Computed values

SiHCl₃ adsorbed on I-precovered (6.5 nm⁻²) Si-terminated TaSi₂(101̄2), A = 1.53 nm²
functional: rev-vdW-DF2
remark: the surface itself rearranges; an adsorbed state may be short-lived; the search may have missed a lower arrangement of the layer
maximum Cl–Si bond distance in the adsorbate: 2.05 angstrom
length of the Si–H bond in the adsorbed state: 1.48 angstrom

SiHCl₃ adsorbed on F-precovered (11.7 nm⁻²) Si-terminated NbSi₂(101̄2), A = 1.53 nm²
functional: rev-vdW-DF2
remark: the surface itself rearranges; the layer rearranges into a lower form than its reference; may include a further rebuilding of the surface
maximum Cl–Si bond distance in the adsorbate: 2.06 angstrom
length of the Si–H bond in the adsorbed state: 1.48 angstrom